H₆MgSr₂ (space group P3̄m1)
functional: DFT-PBEsol
remark: doubtful
electron effective mass m*: 0.40 m_e

BaBiNaO₆Ti (space group F4̄3m), (001) biaxial strain, ε = +1%
functional: DFT-PBEsol
remark: doubtful
electron effective mass m*: 0.35 m_e

C10H2F4O2Te (space group P-1)
functional: HSEsol
electron effective mass m*: 1.12 m_e

Cd₃GeS₃Te (space group Amm2)
functional: HLE17
electron effective mass m*: 0.46 m_e

Al₃Ga₂P₈Sc₃ (space group Cmm2), (001) biaxial strain, ε = +0.8%
functional: DFT-r2SCAN
electron effective mass m*: 0.37 m_e

C₁₄H₁₂O₈S₄ (space group P1̄), +1% [001] uniaxial strain, lateral dimensions fixed
functional: r2SCAN+D4
electron effective mass m*: 3.19 m_e

CuMnNaSe₂ (space group Cm)
functional: DFT-r2SCAN
electron effective mass m*: 0.21 m_e

O₉Pb₃Ti₂Zr (space group P4/mmm)
functional: DFT-r2SCAN
electron effective mass m*: 0.79 m_e

GeHfO₈Si₂ (space group P3), (0001) biaxial strain, ε = +1.6%
functional: TPSS
electron effective mass m*: 0.68 m_e

InGa5Al2P2As6 (space group Fmm2), -4.5% biaxial strain in the (001) plane
functional: DFT-r2SCAN
remark: doubtful
electron effective mass m*: 0.40 m_e

Mg₂PbSe₄Zn (space group Pm)
functional: DFT-PBEsol
electron effective mass m*: 0.45 m_e

SrHOF (space group P63mc), +1.5% shear strain between [1-100] and [11-20]
functional: DFT-HSE06
electron effective mass m*: 0.50 m_e

Ba₂CuLiP₂ (space group P6̄m2)
functional: DFT-PBEsol
remark: doubtful: the gap is so narrow that the bands may be inverted
electron effective mass m*: 0.47 m_e

Bi₂S₂Se (space group Immm)
functional: DFT-r2SCAN
electron effective mass m*: 0.18 m_e

orthorhombic perovskite BaO₃Ti, +4.5% shear, axes [010] and [100]
functional: DFT-HSE06
electron effective mass m*: 0.81 m_e
observed: unstrained BaO3Ti (P4mm): electron mass 6.5 m_e

Br₄Cl₂LaLu (space group C2)
functional: optB88-vdW
remark: doubtful
electron effective mass m*: 3.81 m_e

Be₃CdHg₃S₇ (space group R3m)
functional: DFT-r2SCAN
electron effective mass m*: 0.16 m_e

C₁₆H₈F₂N₂S₂ (space group P2₁/c)
functional: rVV10
electron effective mass m*: 2.19 m_e

Ag₂CdGa₂S₈Zn₃ (space group P1), under uniaxial strain of +1.5% in the [010] direction
functional: DFT-r2SCAN
electron effective mass m*: 0.18 m_e

C₂H₇N₃O₂ (space group P1̄)
functional: HSE06+D3
electron effective mass m*: 3.16 m_e

AlMg₂NaS₃Se (space group Cm), (010) biaxial strain, ε = +1%
functional: GLLB-SC
electron effective mass m*: 0.31 m_e

Ca₃O₈V₂ (space group C2/m), -2.25% [010] uniaxial strain, lateral dimensions fixed
functional: DFT-PBEsol
electron effective mass m*: 1.88 m_e

CdO₇Si₂Ti (space group C2)
functional: DFT-HSE06
remark: doubtful
electron effective mass m*: 2.16 m_e

NaNbO3 (space group P4mm)
functional: TASK
remark: doubtful
electron effective mass m*: 0.46 m_e

AsB₈P₆Sb (space group Amm2)
functional: DFT-PBEsol
electron effective mass m*: 0.30 m_e

ZrMo2O8 (space group C2/m), -1.6% uniaxial strain along [001]
functional: r2SCAN+D3(BJ)
electron effective mass m*: 1.00 m_e

CuNaPRb (space group P2₁/m)
functional: mBJ
electron effective mass m*: 0.36 m_e

BePRb (space group P6₃/mmc)
functional: optPBE-vdW
remark: doubtful
electron effective mass m*: 0.37 m_e

3R-S₂W, +4.5% shear, axes [11̄00] and [112̄0]
functional: DFT-r2SCAN
remark: doubtful
electron effective mass m*: 0.58 m_e

C₈H₁₂O₄ (space group P1̄), at 4 GPa
functional: r2SCAN+D3(BJ)-ATM
electron effective mass m*: 3.35 m_e

ordered Rb₀.₅Li₁.₅S (space group C2/m)
functional: DFT-r2SCAN
electron effective mass m*: 0.39 m_e

GaHf₂O₆Rb (space group P4/mmm)
functional: DFT-r2SCAN
electron effective mass m*: 0.48 m_e